* SiH3CH3 on Ni-terminated δ-Ni2Si(100) (b < a < c setting) with 5.7 Cl nm⁻² preadsorbed, surface cell area 1.05 nm²: rev-vdW-DF2 minimum bond length from adsorbed-species silicon to surface nickel 2.29 Å, minimum bond length from adsorbed-species hydrogen to surface nickel 1.55 Å, intramolecular C–H bond length of the adsorbed species 1.10 Å, intramolecular C–Si bond length of the adsorbed species 1.87 Å, r_max(Si–H), adsorbate-internal bonds 1.74 Å
* SiH3Cl* on Ni–Si-terminated NiSi(111) with 1.9 preadsorbed Cp groups per nm², surface cell area 1.54 nm²: rev-vdW-DF2 (remark: an adsorbed state may be short-lived) minimum bond length from adsorbed-species silicon to surface nickel 2.35 Å, shortest bond between an Si atom of the adsorbate and an Si atom of the surface 2.67 Å, minimum bond length from adsorbed-species hydrogen to surface nickel 1.52 Å, r_max(Si–H), adsorbate-internal bonds 1.84 Å